Computed values

[rev-vdW-DF2] α-cristobalite SiO2(101) with 4.9 single silanols per nm², band of the Si-O stretch of OH bonded to Hf and Si (one mode per cell) at the reacting site after the step O-HfCl3* + MeNH2 → O-HfCl2(NHMe)* + HCl (earlier: HfCl4 binds at O-H and loses Cl as HCl), 1.6 nm² cell (remark: such values missed their lab check in r2SCAN+rVV10; the product may have lower forms): harmonic vibrational wavenumber ν̃ = 807 cm-1
[DFT-r2SCAN] 2H-tungsten disulfide, C atom occupying a S lattice site, 2H polytype, at the measured lattice, charge -1, C3v symmetry, local vibrational mode: the 2nd highest of 2: ω_harm = 621 cm-1, harmonic wavenumber ν̃ with the defect's carbon-12 atom replaced by carbon-13 = 598 cm-1
[DFT-r2SCAN] 4H-silicon carbide, Mg atom occupying a Si lattice site, 4H polytype, charge -1, nearly C3v symmetry, local vibrational mode: the 2nd highest of 4, mostly of atoms other than the defect's Mg, in a phonon gap (remark: its lab check passed, but had no case like this): ω_harm = 704 cm-1, harmonic frequency calculated in the 96-atom host supercell with one k-point = 694 cm-1, harmonic vibrational wavenumber after ²⁴Mg → ²⁶Mg substitution of the defect Mg atom = 702 cm-1, ω_harm (one ¹²C → ¹³C, 2.07 Å from defect Mg) = 689 cm-1
[r2SCAN+rVV10] NH2/NH-terminated β-Si3N4(0001) (6.0 NH2 nm⁻², 6.0 NH nm⁻²), band of the scissor of NH2 bonded to Si (3 modes per cell) at the reacting site before the step N-H* + SiPh(OMe)3 → N-SiPh(OMe)2* + MeOH, cell covering 1.5 square nanometres (remark: such values missed their lab check in r2SCAN+rVV10): intensity-weighted band center in the harmonic approximation = 1530 cm-1, harmonic wavenumber ν̃ of the deuterated analogue (D instead of H) = 1148 cm-1
[rev-vdW-DF2] bare Ru(0001) surface, band of the bend of CH bonded to two C, Pt and Ru (the 7th highest in wavenumber of 8 such; 2 modes per cell) at the reacting site after the step Pt(MeCp)Me3 → C9H15Pt* + H* (Pt(MeCp)Me3 dissociates at a C-H bond of the ring's methyl), cell covering 1.0 square nanometres (remark: such values missed their lab check in r2SCAN+rVV10; the product may have lower forms): intensity-weighted band center in the harmonic approximation = 742 cm-1
[HSE06 at r2SCAN's lattice] zircon-type hafnium silicate, antisite Si on the Hf sublattice neighboring antisite Si on the Hf sublattice, charge +3, C1 symmetry, local vibrational mode: the 3rd highest of 4 found about its light atoms, in a phonon gap (remark: its lab check passed, but had no case like this; further local modes may be missing): ω_harm = 751 cm-1
[RPBE at r2SCAN's lattice] β-Ga2O3 in C2/m, N on O's site next to S on O's site, charge +3, at a 3-fold site of O, C1 symmetry, local vibrational mode: the only one, shared by the defect's N and S (remark: its lab check passed, but had no case like this): harmonic frequency calculated in the 80-atom host supercell with one k-point = 882 cm-1
[rev-vdW-DF2] hydroxylated monoclinic HfO2(-111) slab carrying 2.3 bridging and 2.3 terminal OH groups per square nanometer, band of the O-H stretch of hydrogen-bonded OH bonded to two Hf (3 modes per cell) at the reacting site before the step O-H* + TaCl5 → O-TaCl4* + HCl, cell covering 1.3 square nanometres (remark: such values missed their lab check in r2SCAN+rVV10): intensity-weighted band center in the harmonic approximation = 2946 cm-1
[DFT-PBEsol] bare silicon (001) surface with a 2×1 reconstruction, band of the bend of SiH bonded to three Si (2 modes per cell) at the reacting site after the step GeH3CH3(g) → GeH2CH3* + H* (at the two atoms of one dimer (bare Si and bare Si)), cell covering 2.4 square nanometres (remark: the product may have lower forms): intensity-weighted band center in the harmonic approximation = 581 cm-1
[DFT-PBEsol] germanium (Ge), Si on a lattice site neighboring Si on a lattice site, at the measured lattice, charge 0, D3d symmetry, local vibrational mode: the highest of 3, shared by the defect's Si and Si: harmonic frequency calculated in the 64-atom host supercell with one k-point = 446 cm-1
[DFT-PBEsol] hydroxylated bixbyite Y2O3(111), with 3.1 bridging OH per nm², band of the O-H stretch of OH bonded to three Y (one mode per cell) at the reacting site before the step O-H* + SiMe3(NMe2) → O-SiMe3* + HNMe2, 1.9 nm² cell (remark: such values missed their lab check in r2SCAN+rVV10): harmonic vibrational wavenumber ν̃ = 3719 cm-1
[RPBE at r2SCAN's lattice] zinc-blende GaP in F-43m, O on P's site next to a vacancy of Ga, charge 0, C3v symmetry, local vibrational mode: the highest of 2, 2-fold degenerate: harmonic frequency calculated in the 64-atom host supercell with one k-point = 422 cm-1